DFT results

a C dangling bond with three Si neighbors and an added F atom near the 4H-SiC(11-20)/SiO2 interface (0.9 Å into the 4H-SiC from interface 2) was studied in r²SCAN (remark: one site in one model; the site was built around H, so may be tight; a lower structure may be missing; not checked against measurements), where its F binding energy, interstitial reference 5.7 Å into the 4H-SiC (positive = bound), p-type limit with EF at the 4H-SiC VBM equals 3.38 eV.